According to transition-state theory on ωB97M-V//r2SCAN+rVV10, the reaction AsH3(g) → AsH2* + H* (dissociative adsorption; AsH2 goes to the Ga atom and H to the As atom) at two bonded surface atoms (bare Ga and bare As) on clean Al₀.₅Ga₀.₅As(110) surface (1.36 nm² supercell) (remark: r2SCAN+rVV10 missed its lab check on barriers; one random arrangement of the alloy) has a decadic logarithm of the rate per available site in 1/s, from the gas phase over the barrier, at 1 Torr and 400 °C of -4.0, a decadic logarithm of the rate per available site in 1/s, from the gas phase over the barrier, at 1 Torr and 550 °C of -2.8, a decadic logarithm of the rate per available site in 1/s, from the gas phase over the barrier, at 1 Torr and 700 °C of -1.8, a lg(k/s⁻¹), adsorbed state → TS, at 400 °C of 1.6, a lg(k/s⁻¹), adsorbed state → TS, at 550 °C of 3.6 and a lg(k/s⁻¹), adsorbed state → TS, at 700 °C of 5.0. At the HSE06-D3(BJ)//r2SCAN+rVV10 with a ωB97M-V cluster correction level, the etch step (*CH2)SiF2(CH3) + HF(g) + NH3(g) → *CH3 + NH3(g) + SiF3(CH3)(g) (HF breaking the last Si-C back bond, with NH3 as the proton's relay) on OH-terminated SiO₂(101) (α-cristobalite, single silanols, 4.9 OH nm⁻²) (cell area 1.63 nm²) (remark: not checked against measurements; a lower adsorbed state, with the proton already passed, may exist) shows a combined adsorption energy E_ads of both molecules in the pre-reaction complex (negative if favourable) of -1.35 eV. At the r2SCAN+rVV10 level, the reaction Hf* + 4 F* + 3 Hacac(g) → HfF(acac)3(g) + 3 HF(g) at the added Hf atom (originally bonded to 6 F) on HfF₄(100) + 1 HfF₄ unit (1.52 nm² supercell) (remark: this method missed its lab check on which materials etch) shows an overall reaction energy per removed atom of 1.80 eV. According to harmonic transition-state theory on RPBE//rev-vdW-DF2, the reaction cyclo[CH(Si)CHCHCHCH]* → (Cp)* + Si* on Sc/Si-terminated ScSi(010) (axes c < a < b) (remark: the program warned about an electronic state; the saddle has no imaginary mode on a rigid slab) has a log10 of the reverse reaction rate per site in s⁻¹ at unit coverages and 300 °C of -3.5. According to r2SCAN+rVV10, P21/c Hf₀.₅Zr₀.₅O₂ with 3.12% of the cations replaced by Sr, charge-balanced by O vacancies at 1.56% site concentration (coherent with the (111) plane of the polar phase at 0% biaxial strain, in its own most stable orientation, one SQS supercell (Zr₁₆Hf₁₅SrO₆₃)) (remark: the monoclinic phase is strongly distorted) has an effective CN of O of 3.1 and an average bond distance of O to its bonded neighbors of 2.124 Å. According to LAK on r2SCAN geometries, an H atom (neighbours Zn at 1.76 Å (which has 3 O), Zn at 1.80 Å (4 O); nearest O at 2.22 and 2.30 Å) with the most spin in its sphere at interstitial H (charge 0; as H on metal; nearest metals Zn at 1.8 Å, Zn at 1.8 Å, Ga at 2.4 Å, Ga at 2.7 Å and Zn at 3.0 Å) in amorphous InGaZnO_x (In/Ga/Zn molar ratio 1/3/6) (remark: a learned potential made the glass; the structure isn't a minimum in HSE06; this form is never the stable one in HSE06) has a ¹H isotropic hyperfine coupling constant of 818 MHz, a principal hyperfine parameter A_ii of ¹H (smallest in magnitude) of 817 MHz, a ¹H hyperfine coupling tensor principal component (intermediate in magnitude) of 818 MHz and a largest-magnitude principal value of the ¹H hyperfine tensor of 819 MHz. At the RPBE level, Ge in Fd-3m (in shear on (001) along [110], other stresses relaxed) shows a Cauchy shear stress τ under 21% shear deformation of 8.30 GPa, a Cauchy shear stress τ under 24.5% shear deformation of 8.80 GPa, a Cauchy shear stress τ under 28% shear deformation of 8.64 GPa and a Cauchy shear stress τ under 31.5% shear deformation of 7.76 GPa. At the harmonic transition-state theory on rev-vdW-DF2 level, the reaction C2* → 2 C* on Si-terminated C54-TiSi2(111) (remark: this method missed its lab check on barriers) shows a log10 k_f(200 °C) in s⁻¹ of 2.4, a log10 k_f(300 °C) in s⁻¹ of 4.2 and a log10 k_f(400 °C) in s⁻¹ of 5.5. At the DD-r2SCAN level, Os substituting for Si in 4H-silicon carbide in #186 (quasi-cubic (k) Si site, total magnetic moment 1 μB for q = +1 and 0 μB for q = 0, metastable configuration for q = 0) (remark: such values missed their lab check) shows an E(q = +1, R_eq of q = 0) − E(q = +1, R_eq of q = +1) of 0.25 eV, a S (q = +1, from the q = 0 geometry) of 3.1, an effective harmonic phonon energy of the q = +1 potential energy curve in the +1/0 configuration coordinate diagram of 68 meV, an E(q = 0, R_eq of q = +1) − E(q = 0, R_eq of q = 0) of 0.25 eV, a S (q = 0, from the q = +1 geometry) of 3.0 and an effective harmonic phonon energy of the q = 0 potential energy curve in the +1/0 configuration coordinate diagram of 68 meV. According to HSE06 ΔSCF on r2SCAN+rVV10 geometries, a Zr atom (in C4H12N2Zr; bonded to 2 N, and to 3 O of the surface) of the adsorbed product of the step O-H* + O-Zr(NMe2)3* → (O)2Zr(NMe2)2* + HNMe2 (earlier: Zr(NMe2)4 binds at O-H and loses NMe2 as HNMe2) on hydroxylated (0001) surface of α-Al₂O₃ with a bridging OH density of 15.3 nm⁻² (surface coverage 0.73 nm⁻²) (remark: not checked against measurements; the product may have lower forms; less sure for a transition metal in a compound) has a core-level Zr 3d5/2 binding-energy shift (relative to Zr bonded to 4 N in gaseous Zr(NMe2)4) of -0.30 eV. According to DFT-r2SCAN, Si substituting for As in zinc-blende gallium arsenide (charge -1, Td symmetry, local vibrational mode: the only one, 3-fold degenerate) has a mode frequency (harmonic) of 394 cm⁻¹, a harmonic mode frequency ω (64-site supercell, Brillouin zone sampled at one point) of 398 cm⁻¹ and a harmonic LVM frequency ω with ³⁰Si instead of ²⁸Si as the defect Si atom of 383 cm⁻¹. According to DFT-r2SCAN, monoclinic (P21/c) HfO2 with Y on 12.5% of the cation sites and compensating vacancies on 3.12% of the O sites, with the dopants filling adjacent cation planes in turn, normal to the polar phase's a axis (fully relaxed Hf₂₈Y₄O₆₂ supercell) (remark: not checked against measurements) has an average high-frequency dielectric constant ε_∞ of 4.42. According to ωB97M-V/SMD//B3LYP-D4, Si–H bond oxidation in SiF₃-H by aqueous H₂O₂ (3 extra explicit H2O, [etchant] = 1 M, multistep oxidation pathway) (remark: this method missed its lab check) has a Δ‡G at 25 °C (greatest increase from the reactants or any preceding local minimum) of 77.4 kJ/mol, a log₁₀(k_TST/s⁻¹) per bond (25 °C, [etchant] = 1 M) of -0.8 and a decimal logarithm of the second-order Eyring rate coefficient per bond in dm³ mol⁻¹ s⁻¹ at 25 °C and infinite dilution of -0.8. At the LAK on r2SCAN geometries level, an O atom (bonded to 3 In and 1 Ga at 2.12 to 2.22 Å) in amorphous oxide of In and Ga in the atomic ratio 1:1 (defect-free, melt-quenched sample 2) (remark: such values missed their lab check; a learned potential made the glass) shows a C_Q(¹⁷O) of 2.84 MHz. At the DFT-PBEsol level, monoclinic (P21/c) ZrO2 with Ge on 6.25% of the cation sites (stress-free, one quasi-random Zr30Ge2O64 cell) (remark: not checked against measurements) shows a computed energy band gap (counting any defect levels) of 3.4 eV. According to DFT-r2SCAN, an extra Co atom in amorphous HfSiO4 (mean over cells' lowest sites) (remark: not checked against measurements; a learned potential made the glass) has a (+3/+2) level relative to the valence band maximum of 0.25 eV, a (+2/+1) level relative to the valence band maximum of 2.57 eV and a (+1/-1) level relative to the valence band maximum of 3.68 eV. At the transition-state theory on HSE06-D3(BJ)//r2SCAN+rVV10 level, the reaction HfCl4 → HfCl3* + Cl* at a full inhibitor layer of acetic acid (bound by AcOH + OH* → C2H3O2* + H2O; 5.7 per nm²), less one molecule per cell, on native cobalt oxide, modelled as wurtzite CoO(0001) with 5.7 bridging OH/nm² (in-plane cell area 1.40 nm², pressure of the gas 10 Pa) (remark: not checked against measurements; from a constrained structure, not a true saddle; other bonds change too; the product can fall back, so it assumes a further step that takes 1 s; with estimated vibrations) shows a log10 of the net turnover frequency in s⁻¹ at 150 °C, neglecting competing reactions of -2.5, a log10 of the net turnover frequency in s⁻¹ at 250 °C, neglecting competing reactions of -1.8 and a log10 of the net turnover frequency in s⁻¹ at 350 °C, neglecting competing reactions of -1.3. At the rev-vdW-DF2//r2SCAN+rVV10 level, the etch step (*Si)2(*SiH)CF + HF(g) → (*Si)(*SiH)CHF + *SiF (HF breaking the C-Si back bond; C in place of the reacting Si atom) on (100) silicon with a 2×1 dimer reconstruction and every dimer atom singly H-terminated (cell area 1.18 nm²) (remark: r2SCAN+rVV10 missed its lab check on barriers) shows an energy barrier from the adsorbed reactants to the transition state of 1.64 eV, a relative TS energy (separated reactants = 0) of 1.27 eV and an energy barrier for the reverse reaction of 2.05 eV. According to DFT-PBEsol, In migration by the interstitial mechanism in Si2N2O in Cmc21 (path: the lowest for long-range travel along one line, charge +1) (remark: not checked against measurements) has a migration barrier E_m of 0.77 eV, a migration volume ΔV_m = ∂E_m/∂P of 2.0 Å³, a strain derivative of the migration barrier for biaxial strain in the (001) plane (tensile positive) of -47 meV/% and a dE_m/dε (uniaxial stress ∥ [100], tensile ε > 0) of 11 meV/%. At the r2SCAN+rVV10//rev-vdW-DF2 level, diruthenium phosphide in #62 (remark: not checked against measurements; has imaginary modes) shows a free energy of formation from the elements (solid Ru + black phosphorus) at 200 °C, harmonic approximation of -0.456 eV/atom, a free energy of formation from the elements (solid Ru + black phosphorus) at 300 °C, harmonic approximation of -0.457 eV/atom and a free energy of formation from the elements (solid Ru + black phosphorus) at 400 °C, harmonic approximation of -0.459 eV/atom. At the DFT-r2SCAN level, chlorine trapped by the aluminum vacancy in ScAl in #221 (Cl adjacent to 1 Al and 4 Sc) (remark: rough, from a coarse k-mesh) shows a defect relaxation volume of 12.9 Å³. According to LAK on r2SCAN geometries, an O atom (bonded to 2 Ga and 1 Zn; 3.56 Å from the defect) at an O vacancy holding one H (charge +1; as H on metal; the missing O was bonded to 2 Ga and 1 Zn; nearest metals Zn at 2.2 Å, Ga at 2.2 Å, Ga at 2.4 Å, Zn at 2.8 Å and Ga at 3.2 Å) in amorphous InGaZnO4 (remark: such values missed their lab check; a learned potential made the glass) has a C_Q(¹⁷O) of 4.69 MHz. At the DFT-PBEsol level, AlAs in F-43m (in shear on (111) along [1-10], other stresses relaxed) shows a Cauchy shear stress τ under 21% shear deformation of 5.12 GPa, a Cauchy shear stress τ under 24.5% shear deformation of 5.46 GPa, a Cauchy shear stress τ under 28% shear deformation of 5.56 GPa, a Cauchy shear stress τ under 31.5% shear deformation of 5.49 GPa and a Cauchy shear stress τ under 35% shear deformation of 5.17 GPa. At the ωB97M-V//ωB97X-D3(BJ) level, gaseous CrBr4⁺ (doublet, cation of: chromium tetrabromide) (remark: a ground state's spin is unsure) shows a ΔE_elec (quartet − doublet) of 0.04 eV.